DFT results

Q: What does DD-RSH-CAM give for a neutral oxygen vacancy defect (site 4 of 4) in TiSi3O8 [P3, no. 143] (36-atom cell)?
A: The calculated widest DOS gap near the Fermi level EF is 8.603 eV and the calculated HOMO-LUMO energy gap ΔEHL is 8.603 eV.

Q: What does GGA-PBEsol give for HfZr2Fe6Al3 [Immm]?
A: The ρ is 8.088 g/cc, the nearest-neighbor distance averaged over all atoms is 2.580 Å, the unit cell dimension a is 4.221 Å, the cell length b is 5.970 Å, the lattice constant c is 12.66 Å and the mean Hf–neighbor distance (8 nearest neighbors) is 2.583 Å.

Q: What does r²SCAN give for Be3CuS4 [P-43m, no. 215]?
A: The density of states within about 0.4 eV of the Fermi energy is 0.524 states/eV per atom and the mixing energy relative to BeS and CuS in the F-43m structure is 82.44 meV atom⁻¹.

Task: estimate the PET-MAD-S 1.6 (machine-learned potential) result for indium replacing copper in chalcopyrite copper aluminum diselenide [I-42d, no. 122] (1 in 10).
Answer: energy of substitution 1.33 eV

Q: What does GGA-PBEsol give for calcium replacing yttrium in YZnGa2 [P4/mmm, no. 123] (1 in 8)?
A: The density of states within about 0.4 eV of the Fermi energy is 0.360 states/eV per atom.

Task: estimate the HSE result for the (100) surface of Cs3AuGe4 [Pmmn, no. 59] (10.7 Å film).
Answer: calculated min. direct gap 0.556 eV

Q: What does rVV10 give for a two-dimensional crystal of ordered Hf0.5Ti0.5PtSe4 [C2, no. 5] (2 layers) (remark: doubtful: the k-points may have missed a band edge, or a crossing of bands)?
A: The conduction band minimum below the vacuum level is 4.89 eV.

Task: estimate the HSEsol result for selenium replacing phosphorus in LaTiPO [P4/nmm, no. 129] (1 in 8).
Answer: density of states within about 0.4 eV of the Fermi energy 0.298 states/eV per atom

Task: estimate the r²SCAN result for tantalum replacing niobium (site 1 of 2) in ZrNb2WN4 [P3m1, no. 156] (1 in 8).
Answer: energy of substitution 0.07 eV

Task: estimate the GGA-PBEsol result for a neutral silicon vacancy defect (next to 3 Ge and 1 Sn) in ordered Sn0.4Si0.2Ge0.4 [P1, no. 1] (30-atom cell).
Answer: density of states within about 0.4 eV of the Fermi energy 0.212 states/eV per atom

Q: What does HSE give for Ba2SrAu3Zn6Ga3 [Fmm2, no. 42] (remark: doubtful: it includes the strain energy of another functional's geometry)?
A: The mixing energy relative to BaAuZn2Ga and SrAuZn2Ga in the I4mm structure is 0.421 meV atom⁻¹.

Q: What does r2SCAN+SOC give for LaIr2SnSb [P4/nmm, no. 129]?
A: The volume per atom is 21.7 Å³/atom.

Task: estimate the HSE result for a neutral tellurium vacancy defect (3-fold site) in a sheet of Te2Se (48-atom cell, Se-rich) (remark: doubtful: the cells may differ in a second way, such as a distortion that only some of them made, so their differences needn't come from the stated change).
Answer: formation energy 0.30 eV

Task: estimate the GGA-PBEsol result for Mo substituting for Nb (next to 4 Ge, 4 Nb, 4 Ni and 1 Si) in Nb2Ni2GeSi [P4mm] (1 in 8).
Answer: density of states within about 0.4 eV of the Fermi energy 0.680 states/eV per atom

Task: estimate the HSE result for zinc replacing magnesium in Ca2MgS3 [P-3m1, no. 164] (1 in 4) (remark: doubtful: it includes the strain energy of another functional's geometry).
Answer: energy of substitution 2.03 eV

Q: What does HSEsol give for the (110) surface of Nb6CP2 [C2/m, no. 12] (9.5 Å film)?
A: The calculated band-gap energy is 0.00 eV.

Q: What does HISS give for the (110) surface of Zr8Sn [I4/mmm, no. 139] (13.6 Å film) (remark: doubtful: it includes the strain energy of another functional's geometry)?
A: The γ_surf is 1.88 J/m^2.

Q: What does AM05 give for the (10-10) surface of Ti3In3Al2 [P-62m, no. 189] (12.8 Å film) (remark: doubtful: it includes the strain energy of another functional's geometry)?
A: The γ_surf is 1.54 J/m^2.

Q: What does HSE give for the (110) surface of NaCuC2 [P4/mmm, no. 123] (15.8 Å film)?
A: The γ_surf is 0.16 J/m^2.

Q: What does HSE give for FeAl6Si2 [P-62m, no. 189]?
A: The density of states within about 0.4 eV of the Fermi energy is 0.253 states/eV per atom.

Q: What does GGA-PBEsol give for Pd substituting for Mo in scheelite-type BaMoO4 [I41/a] (1 in 4)?
A: The energy of substitution is 10.79 eV.

Task: estimate the rVV10 result for Ga5Al3Se7S [P3m1].
Answer: G_VRH 17.62 GPa, E_Hill 44.63 GPa, second-order elastic constant C11 89.28 GPa and second-order elastic constant C12 24.80 GPa

Task: estimate the GGA-PBEsol result for Te substituting for P in MnFe4B2P [Fmmm] (1 in 4).
Answer: density of states within about 0.4 eV of the Fermi energy 0.882 states/eV per atom, electron spin polarization in an energy window around EF -21.54 %, total spin magnetic moment of the cell 30.49 μB and highest spin magnetic moment among all atomic sites 1.965 μB

Q: What does HSE give for a neutral magnesium vacancy defect in ordered Mg0.25Cd0.25Zn0.5Te [R3m, no. 160] (32-atom cell) (remark: doubtful: the moment doesn't fit the electron count, so bands are partly filled on this k-mesh)?
A: The calculated widest DOS gap near the Fermi level EF is 1.521 eV, the calculated HOMO-LUMO energy gap ΔEHL is 0.000 eV, the total spin magnetic moment of the cell is 0.750 μB and the highest spin magnetic moment among all atomic sites is 0.284 μB.

Task: estimate the optPBE-vdW result for the (11-20) surface of Ta2NbWC3 [R3m, no. 160] (7.7 Å film) (remark: doubtful: it includes the strain energy of another functional's geometry).
Answer: γ_surf 3.28 J/m^2

Q: What does PBEsol+U give for Cu substituting for Ni in wolframite-type NiMoO4 [P2/c] (1 in 4) (remark: not the ground state)?
A: The total spin magnetic moment of the cell is 7 μB and the highest spin magnetic moment among all atomic sites is 1.678 μB.

Q: What does HSE give for a neutral N interstitial in Au2AgTe4 [C2/c] (28-atom cell, from the pure elements) (remark: doubtful: it includes the strain energy of another functional's geometry)?
A: The formation energy is 2.43 eV.

Q: What does PET-OMat-S (machine-learned potential) give for the (11-20) surface of La6Co2Ni [P-31m] (10.3 Å film)?
A: The γ_surf is 0.66 J/m^2.

Q: What does GGA-PBEsol give for ordered Cd0.5Zn0.5S0.75Te0.25 [R3m, no. 160]?
A: The formation energy per atom is -0.57 eV/atom.

Q: What does vdW-DF2 give for a neutral hydrogen interstitial in Zr4SnC2Sb [P-6m2, no. 187] (32-atom cell, from the pure elements) (remark: doubtful: it includes the strain energy of another functional's geometry)?
A: The formation energy is 0.52 eV.

Task: estimate the MACE-MPA-0 (machine-learned potential) result for the (010) surface of Bi3TeSe3 [P21/m] (10.1 Å film).
Answer: γ_surf 0.24 J/m^2

Task: estimate the HSE result for a neutral magnesium vacancy defect in ordered MgS0.5Te0.5 [I-42d, no. 122] (32-atom cell).
Answer: calculated widest DOS gap near the Fermi level EF 2.087 eV and calculated HOMO-LUMO energy gap ΔEHL 2.087 eV